{"compound": "Au8Zn2Al", "space_group": "C2/m", "method": "DFT-r2SCAN", "resistivity times mean free path along worst axis [×10⁻¹⁶ Ω m²]": 14.4}
{"compound": "Ga₃La₂Pt₄Zn", "space_group": "P4̄m2", "method": "DFT-r2SCAN", "field gradient Vzz (La) [×10²¹ V/m²]": -4.17, "field gradient's asymmetry (La)": 0.81, "quadrupole coupling size (La) [MHz]": 20.8, "highest NQR line (La) [MHz]": 4.14, "field gradient Vzz (Zn) [×10²¹ V/m²]": 0.21, "field gradient's asymmetry (Zn)": 0.00}